Calculations on orthorhombic Al2SiO4F2 (space group Pnma) with r²SCAN yield a root-mean-square displacement of aluminum atoms along a at 298 K of 0.056 Å, an rms displacement of Al along the b axis at 298 K of 0.055 Å, an rms displacement of Al along c at 298 K of 0.058 Å, a root-mean-square displacement of silicon atoms along a at 298 K of 0.050 Å, an rms displacement of Si along the b axis at 298 K of 0.050 Å and an rms displacement of Si along c at 298 K of 0.050 Å.
Calculations on melilite-type ZnBa2Ge2OS6 (temp. 600 K) with r²SCAN yield a median phonon mean free path for heat conduction of 30 nm, a thermal-conductivity-weighted median phonon group velocity of 2.1 km/s and a median lifetime of heat-carrying phonons of 13 ps.